ωB97M-V//ωB97X-D3(BJ) predicts that gaseous Zr(CF3)(OMe)3 (name: trimethoxo(trifluoromethyl)zirconium) (remark: not checked against measurements; probably too low, as the hole spreads too widely) has a vertical ionization energy of 9.97 eV.

r2SCAN-D4//ωB97X-D3(BJ) gives gaseous RhCp(vtms)(CO) (name: carbonyl(cyclopentadienyl)(vinyltrimethylsilane)rhodium) (remark: not checked against measurements) a vertical ionization energy of 7.29 eV, an adiabatic ionization energy of 6.83 eV, an adiabatic electron affinity of 0.52 eV and an anion vertical detachment energy of 1.21 eV.

r2SCAN-D4//ωB97X-D3(BJ) gives gaseous CrCp(CO)2(NO) (name: dicarbonyl(cyclopentadienyl)(nitrosyl)chromium) (remark: not checked against measurements; the double hybrid and the other functionals disagree) a vertical ionization energy of 7.68 eV, an adiabatic ionization energy of 7.54 eV and an adiabatic electron affinity of 0.83 eV.

B2GP-PLYP-D3(BJ)//ωB97X-D3(BJ) gives gaseous LaEt2(NH2) (name: amidodiethyllanthanum) (remark: not checked against measurements) a vertical ionization energy of 7.46 eV, an adiabatic ionization energy of 6.47 eV, an adiabatic electron affinity of 0.30 eV and an anion vertical detachment energy of 0.57 eV.

CCSD(T)//ωB97X-D3(BJ) predicts that gaseous HfCp(NMe2) (name: (cyclopentadienyl)(dimethylamido)hafnium) (remark: not checked against measurements) has a vertical ionization energy of 6.08 eV, an adiabatic ionization energy (the cation is rearranged) of 5.51 eV and a vertical electron affinity of 0.38 eV.

CCSD(T)//ωB97X-D3(BJ) gives gaseous GeH3(NEt2) (name: (diethylamino)germane) (remark: not checked against measurements) a vertical ionization energy of 8.12 eV and an adiabatic ionization energy of 7.60 eV.

CCSD(T)//ωB97X-D3(BJ) predicts that gaseous AlMe2(CH2tBu) (name: dimethyl(neopentyl)aluminium) has a vertical ionization energy of 9.23 eV and an adiabatic ionization energy of 8.30 eV.

ωB97M-V//ωB97X-D3(BJ) gives gaseous Mg(tBu)2 (name: bis(tert-butyl)magnesium) (remark: not checked against measurements) a vertical ionization energy of 7.30 eV, an adiabatic ionization energy of 6.85 eV, an adiabatic electron affinity of 0.32 eV and an anion vertical detachment energy of 0.70 eV.